crystal & symmetry & system & method & adsorption energy of O by RPBE [eV] \\
\hline
MnCoGa(110) surface & I4mm, #107 & - & RPBE & 0.08 \\
FeCo$_4$Ga(11$\bar{2}$) surface & C2/m, #12 & slab: large & RPBE & -0.124 \\